{"compound": "SnO2 (amorphous)", "system": "one Kr atom, at the bottleneck of one simulation cell, centered 1.55 Å from the nearest atom of the unperturbed glass, shortest guest–host contact Kr···O 2.51 Å", "method": "rev-vdW-DF2 on r²SCAN+rVV10 geometries", "remark": "not checked against measurements; a learned potential made the glass; bonds of the glass change; what the saddle joins is unconfirmed; one of the path's saddles is unconfirmed, so the barrier may be too low; a lower path may be missing; the top is approximate, as no saddle converged", "overall permeation barrier along the optimal minimum-energy path (MEP) through the glass, referenced to the isolated gas species [eV]": 6.59, "percolation barrier for diffusion through the glass, measured from the deepest site [eV]": 3.40}
{"compound": "aqueous [Cr(C3H4N2)2(H2O)4]³⁺ ion", "system": "octahedral, quartet, ligand bound by 2 ring N, protonated at ring N ×2; ligand, in any protonation state: pyrazole", "method": "ωB97M-V/SMD//B3LYP-D4 with no outer waters", "Cr charge in Knizia's intrinsic atomic orbital scheme [e]": 1.53, "mean intrinsic atomic orbital charge per pyrazole ligand [e]": 0.30, "mean net charge per inner-sphere water molecule in the intrinsic atomic orbital basis [e]": 0.22, "most positive IAO partial charge among the hydrogen atoms [e]": 0.457, "atomic spin population of chromium": 2.96}
{"compound": "RuO4 adsorbed on Ru(10-15) precovered with 8.9 CO per nm²", "system": "1.35 nm² cell", "method": "RPBE//rev-vdW-DF2", "remark": "the same calculation in rev-vdW-DF2 missed its lab check on clean surfaces; the layer rearranges into a higher form than its reference, and a lower one may exist; the search may have missed a lower arrangement of the layer", "energy of adsorption (negative = exothermic) [eV]": -0.93}
{"compound": "a-Ga2O3", "system": "O atom (bonded to 3 Ga; 3.81 Å from the defect) at interstitial H (charge +1; as a hydroxyl; nearest metals Ga at 2.4 Å, Ga at 2.4 Å, Ga at 2.5 Å, Ga at 2.5 Å and Ga at 2.6 Å)", "method": "r²SCAN", "remark": "not checked against measurements; a learned potential made the glass; without the cell's charged background, about 0.2 eV higher per unit of positive charge; with the core hole its sign may differ", "initial-state O 1s core-level binding energy shift relative to the O average in the defect-free film [eV]": -0.11, "initial-state O 1s core-level shift (CLS) from the same atom's binding energy in the pristine structure [eV]": 0.09}
{"compound": "In-Ga-Zn oxide (amorphous, 1:3:6 metal atomic ratio)", "system": "O atom (bonded to 2 Ga and 1 Zn; 3.75 Å from the defect) at an O vacancy holding one H (charge +1; as H on metal; the missing O was bonded to 4 Zn; nearest metals Zn at 2.0 Å, Zn at 2.0 Å, Zn at 2.9 Å, Zn at 2.9 Å and Zn at 3.3 Å)", "method": "r²SCAN", "remark": "not checked against measurements; a learned potential made the glass; without the cell's charged background, about 0.2 eV higher per unit of positive charge; with the core hole its sign may differ", "initial-state O 1s core-level binding energy shift relative to the O average in the defect-free film [eV]": 0.49, "initial-state O 1s core-level shift (CLS) from the same atom's binding energy in the pristine structure [eV]": 0.07}
{"compound": "gaseous Pd(NH2)(acac)", "system": "name: (acetylacetonato)(amido)palladium", "method": "binary-encounter-Bethe (BEB) theory on Hartree-Fock orbitals with an ωB97M-V threshold", "remark": "not checked against measurements", "electron-impact total ionization cross section (TICS) at 70 eV [Å²]": 20.9, "electron-impact total ionization cross section (TICS) at 100 eV [Å²]": 21.0, "electron-impact total ionization cross section (TICS) at 200 eV [Å²]": 17.5, "electron-impact total ionization cross section (TICS) at 500 eV [Å²]": 10.7, "electron-impact total ionization cross section (TICS) at 1000 eV [Å²]": 6.58}
{"compound": "zinc blende SiGe", "space_group": "F-43m, No. 216", "system": "Ni_Si defect, an ordered alloy, charge -2, spin 1, about C3v symmetry, nucleus: Si with 4 Ge at 2.38 to 2.41 Å, 4.02 Å from the atom with the most spin, mean of 3 alike", "method": "HSE06", "remark": "rough, as it's sensitive to the k-mesh; the isotropic part lacks core polarization", "²⁹Si isotropic hf coupling (A_xx + A_yy + A_zz)/3 [MHz]": 4.49, "²⁹Si anisotropic hyperfine parameter b (with A∥ = a + 2b) [MHz]": 0.16}
{"compound": "rutile TiO2", "system": "Ni_Ti defect, M_tot = 2 μ_B at q = +2, M_tot = 1 μ_B at q = +1", "method": "HISS", "remark": "the same atoms are lower as another defect; the spin is unsure; one charge is never the lowest (negative U); depends on the cell's size; such values missed their lab check", "E_em for electron capture at q = +2 (vertical, if radiative) [eV]": 2.04}
{"compound": "bare Si(111)-(2×2) with adatoms and rest atoms", "system": "etch step CHF3(g) → CF2 (on 2 Si) + F (on 1 Si) + H (on 1 Si), with the surface's Si-Si parted (CHF3 breaking its C-F bond), surface unit cell of 1.54 nm²", "method": "rev-vdW-DF2//r²SCAN+rVV10", "remark": "not checked against measurements", "reactant adsorption energy before reaction (negative means binding) [eV]": -0.25, "reaction energy referenced to the separated reactants [eV]": -2.67}
{"compound": "CoI* → Co* + I* on CoSi2(110) (Co/Si termination)", "method": "rev-vdW-DF2", "cobalt-iodine distance in the activated complex (bond being broken) [Å]": 3.72, "modulus of the imaginary harmonic frequency of the transition structure on a rigid slab [1/cm]": 21, "transition-state net Bader charge of the adsorbate [e]": -0.54, "zero-point energy correction to the forward activation energy [eV]": 0.00}
{"compound": "free-standing slab model of the (101) surface of polar orthorhombic Pmn2_1 HfO2 containing 6 cation layers", "system": "indices based on a 3.4 × 5.1 × 3.8 Å cell, 1 H2O uptake on each face per 26 Å² cell, faces named relative to the as-cut polar direction", "method": "r²SCAN+rVV10", "remark": "not checked against measurements; the film left that phase as it relaxed, and what it became depends on the search", "eff. coordination no., cation layer 1 from the positive-polarization side": 5.8, "eff. coordination no., cation layer 2 from the positive-polarization side": 6.6, "eff. coordination no., cation layer 3 from the positive-polarization side": 6.7, "eff. coordination no., cation layer 4 from the positive-polarization side": 6.7, "eff. coordination no., cation layer 5 from the positive-polarization side": 6.6, "eff. coordination no., cation layer 6 from the positive-polarization side": 6.2}
{"compound": "gas-phase dissociation SnCl3(SMe) → SnCl2(SMe) + Cl", "method": "CCSD(T)//ωB97X-D3(BJ)", "remark": "not checked against measurements", "bond cleavage energy at 0 K [eV]": 3.61}
{"compound": "gaseous SbCl2(OMe)", "system": "name: dichloro(methoxo)antimony", "method": "G0W0@ωB97X-D3(BJ)//ωB97X-D3(BJ)", "remark": "not checked against measurements", "binding energy of occupied level 2 counted down from the HOMO, degenerate levels counted once [eV]": 11.1, "binding energy of occupied level 3 counted down from the HOMO, degenerate levels counted once [eV]": 11.6, "binding energy of occupied level 4 counted down from the HOMO, degenerate levels counted once [eV]": 11.6, "binding energy of occupied level 5 counted down from the HOMO, degenerate levels counted once [eV]": 11.9, "binding energy of occupied level 6 counted down from the HOMO, degenerate levels counted once [eV]": 12.5, "binding energy of occupied level 7 counted down from the HOMO, degenerate levels counted once [eV]": 12.7}
{"compound": "loss of one H atom from adsorbed HCHO to the Ir(111) surface, leaving HCO* and H*, at a CO precoverage of 7.8 per nm²", "system": "1.03 nm² surface supercell", "method": "RPBE//rev-vdW-DF2", "remark": "the layer rearranges into a higher form than its reference, and a lower one may exist; the saddle is mainly another motion than the bond's breaking; the reactant is unbound in this method, so this means little", "activation energy from the adsorbed reactant [eV]": 0.22}
{"compound": "4H-SiC", "system": "Au_Si defect, 4H polytype, charge -2, spin 1/2, on the hexagonal site of Si, about Cs symmetry, nucleus: C with 4 Si at 1.87 to 1.90 Å, 4.79 Å from the atom with the most spin, mean of 4 alike", "method": "r²SCAN on HSE06 geometries", "remark": "in a test radical the isotropic part was over 25% off the all-electron value", "isotropic HFCC for ¹³C [MHz]": 5.50, "¹³C anisotropic hyperfine parameter b (A∥ = a + 2b) [MHz]": 1.30}
{"compound": "α-cristobalite SiO2(101) surface with 4.9 single silanol groups per nm²", "system": "band of the O-H stretch of weakly hydrogen-bonded OH bonded to Si (the higher in wavenumber of 2 such; 2 modes per cell) at the reacting site before the step O-H* + HfCp2Me2 → O-Hf(C5H5)2Me* + CH4, 1.6 nm² supercell", "method": "PBEsol", "average bond length for the stretching mode [Å]": 0.979}
{"compound": "α-Al2O3", "system": "Si_Al defect, M_tot = 0 μ_B at q = -1, M_tot = 1 μ_B at q = -2", "method": "r²SCAN", "remark": "it has rearranged away from the named sites; from an extrapolated curve; such barriers missed their lab check, and real ones can be far lower", "classical e⁻ capture barrier (CCD curve crossing, q_initial = -1) [eV]": 0.54, "Marcus-theory energy barrier to electron capture, initial charge -1 [eV]": 0.46, "Marcus barrier height for hole trapping at the defect with charge -2 [eV]": 2.16}
{"compound": "α-GaN", "system": "Be_Ga-Be_Ga complex, charge -1, Cs symmetry, atom: the defect's Be with the longer distance to its nearest N, with 4 N as neighbours", "method": "r²SCAN", "Einstein frequency along the stiffest axis (all other atoms fixed) [1/cm]": 584, "Einstein-oscillator wavenumber ν̃_E for one atom vibrating along its second-stiffest axis in an otherwise rigid lattice [1/cm]": 556, "single-atom vibrational frequency in the softest direction with all other atoms frozen [1/cm]": 495}
{"compound": "surface reaction SiH2I2* → SiHI2* + H* over IrSi(011), Si-terminated, axes b < a < c, with a preadsorbed Ir density of 19.1 per nm²", "system": "1.57 nm² surface supercell", "method": "optB88-vdW//rev-vdW-DF2", "remark": "the same calculation in rev-vdW-DF2 missed its lab check on clean surfaces' barriers; the saddle has no imaginary mode on a rigid slab; the surface itself rearranges", "transition-state energy relative to the gas-phase reactant [eV]": -1.33}
{"compound": "inward diffusion of H at the ferromagnetic Ni(100) surface", "system": "1.8 H atoms/nm², from its most stable site up to 2.15 Å deep to that 2.15 to 4.3 Å deep", "method": "BEEF-vdW on rescaled rev-vdW-DF2 geometries", "remark": "the same calculation in rev-vdW-DF2 missed its lab check", "overall classical barrier height (ZPE excluded) [eV]": 0.33}
{"compound": "In-Ga-Zn oxide (amorphous, 1:1:4 metal atomic ratio)", "system": "Ga atom (with a share of the trapped electrons; neighbours O at 1.89, 1.90 and 2.00 Å; nearest metal Ga at 2.65 Å; 1.51 Å from the defect) at an O vacancy (charge 0; the missing O was bonded to 2 Ga and 2 Zn; nearest metals Ga at 1.5 Å, Ga at 1.6 Å, Zn at 2.5 Å, Zn at 2.8 Å and Zn at 3.3 Å)", "method": "r²SCAN ΔSCF", "remark": "not checked against measurements; a learned potential made the glass; includes a lasting rearrangement of the glass", "Ga 2p XPS binding energy shift vs. the mean over Ga atoms in the defect-free film [eV]": -0.49}
{"compound": "clean RuAl(110) surface", "system": "ordered monolayer of the thiol C4H10S (R-SH → RS* + ½ H2, R = butyl)", "method": "rev-vdW-DF2", "remark": "this kind of calculation missed its lab check; r2SCAN+rVV10's magnetism here may be an artefact", "surface coverage that minimizes the energy per molecule (out of 3.19, 3.99 and 5.32) [molecules/nm²]": 3.99}
{"compound": "h-BN", "system": "C_N-Vac_N complex, at the measured lattice, charge +1, spin 1/2, about Cs symmetry, nucleus: N with 3 B at 1.41 to 1.49 Å, 2.5 Å from the atom with the most spin", "method": "r²SCAN on HSE06 geometries", "¹⁴N NQCC [MHz]": -0.76, "net spin within the atom's Voronoi cell [electrons]": 0.061}
{"compound": "amorphous InZnO_x (In/Zn = 1/3)", "system": "O atom (bonded to 4 Zn; 3.07 Å from the defect) at two interstitial H from a split H2 (charge 0; as one H on metal and a hydroxyl; the metals nearest to either H are Zn at 1.6 Å, Zn at 1.7 Å, Zn at 2.5 Å, Zn at 2.5 Å and In at 2.7 Å)", "method": "r²SCAN", "remark": "such values missed their lab check; a learned potential made the glass; includes a lasting rearrangement of the glass", "¹⁷O C_Q [MHz]": -1.48, "quadrupole asymmetry parameter η": 0.48}
{"compound": "wurtzite AlN", "system": "Ca_Al-Vac_Al complex, M_tot = 2 μ_B at q = +2, M_tot = 1 μ_B at q = +1", "method": "HISS", "remark": "the same atoms are lower as another defect", "ΔQ (+2/+1) [amu^½ Å]": 1.37, "largest atom displacement on changing charge state, +2/+1 [Å]": 0.13}
{"compound": "single oxygen vacancy near the interface between (100)-oriented orthorhombic HfO2 and the amorphous Al2O3 beneath it", "system": "4.6 Å inside o-HfO2 from interface #2, site with 3 Hf neighbours", "method": "r²SCAN", "remark": "one site in one model; the same calculation in HSE06 missed its lab check", "spacing of the (q/q−1) and (q+1/q) charge transition levels, U_eff = ε(q/q−1) − ε(q+1/q), at q = +1 [eV]": 0.54, "spacing of the (q/q−1) and (q+1/q) charge transition levels, U_eff = ε(q/q−1) − ε(q+1/q), at q = 0 [eV]": 1.23, "spacing of the (q/q−1) and (q+1/q) charge transition levels, U_eff = ε(q/q−1) − ε(q+1/q), at q = -1 [eV]": -0.23}
{"compound": "diffusion of the pair of substitutional Mg and a vacancy on Si sites in bulk fluorite NiSi2", "method": "PBEsol", "remark": "not checked against measurements", "barrier to migration [eV]": 1.25}
{"compound": "N on O's site near the interface of amorphous Al2O3 on amorphous InGaZnO4", "system": "0.4 Å into the amorphous Al2O3 from interface 2, at a site bonded to 2 Al + 2 In, Fermi level at the VBM of amorphous InGaZnO4, against N2 molecules and O2 molecules", "method": "HSE06", "remark": "one site in one model; includes a wider rearrangement of the stack; not checked against measurements", "E_form(q = +2) [eV]": 1.00, "E_form(q = +1) [eV]": 3.14}
{"compound": "short-circuited CoSi2(001)/Hf0.5Zr0.5O2(001)/CoSi2(001) capacitor with a ferroelectric Pca2_1 film and Si-terminated electrodes", "system": "8 cation planes thick, ordered alloy, fluorite-type CoSi2 strained to fit the film, abrupt single-domain model, polarization counted from cubic fluorite, with 1/2 N added for each outermost cation at its top interface", "method": "r²SCAN+rVV10", "remark": "not checked against measurements; the electrode is strained by up to 5.1%", "change in mean electron barrier of both interfaces on polarization reversal (P_up − P_down) [eV]": -0.14, "[E(P↑) − E(P↓)]/A [J/m^2]": 0.53, "first-order estimate of the voltage applied to the top electrode for equal stability of both polarities [V]": -0.48}
{"compound": "amorphous InGaZnO4 with a low mass density of 4.75 g cm⁻³", "system": "Ga atom (bonded to 4 O; 3.02 Å from the defect) at an O vacancy holding one H (charge +1; as H on metal; the missing O was bonded to 2 In and 1 Ga; nearest metals Ga at 1.7 Å, In at 2.2 Å, In at 2.3 Å, Ga at 3.0 Å and Zn at 3.1 Å)", "method": "r²SCAN", "remark": "not checked against measurements; a learned potential made the glass; without the cell's charged background, about 0.2 eV higher per unit of positive charge; with the core hole its sign may differ", "initial-state Ga 1s core-level binding energy shift relative to the Ga average in the defect-free film [eV]": 0.27, "initial-state Ga 1s core-level shift (CLS) from the same atom's binding energy in the pristine structure [eV]": -0.13}
{"compound": "amorphous GaZnO_x (Ga/Zn = 1/2)", "system": "Zn atom (bonded to 4 O; to 5 O without the defect; 2.70 Å from the defect) at interstitial H (charge -1; as H on metal; nearest metals Zn at 1.7 Å, Zn at 1.8 Å, Zn at 2.7 Å, Zn at 3.0 Å and Zn at 3.3 Å)", "method": "LAK on r²SCAN geometries", "remark": "such values missed their lab check; a learned potential made the glass; usually not the lowest form at this charge; includes a lasting rearrangement of the glass", "⁶⁷Zn NMR quadrupolar coupling parameter C_Q [MHz]": 31.1}
{"compound": "gas-phase dissociative electron attachment e⁻ + Si(OMe)3(acac) → Si(OMe)3⁻ + acac", "system": "acac: acetylacetonato", "method": "B2GP-PLYP-D3(BJ)//ωB97X-D3(BJ)", "remark": "not checked against measurements", "thermodynamic energy threshold E_thr at 0 K [eV]": 3.15}